First-principles data

Crystal & System & Functional & Remark & Result \\
\hline
S substituting for Si at the Σ9 (221)[1-10] symmetric tilt grain boundary in fluorite CoSi2 & substituting for Si 2.7 Å from the boundary plane, one solute atom per 1.27 nm² & r2SCAN & not checked against measurements & impurity segregation energy with respect to a substitutional lattice site in bulk CoSi$_2$ (negative if bound) 0.09 eV \\
P on an interfacial Si site (coincidence interface, Si-terminated CoSi$_2$(111) / Ta-terminated WC-type TaN(0001)) & one solute per 0.86 nm² of interface, lattice-matched at 7:12 surface cells with a 10.9° twist, mismatch strain of -2.2% and -2.2% taken up by TaN & r2SCAN & not checked against measurements; an idealized interface, with no sites tried inside the TaN & minimum segregation energy over all sites, relative to a substitutional site in bulk CoSi$_2$ (negative if bound) -0.58 eV \\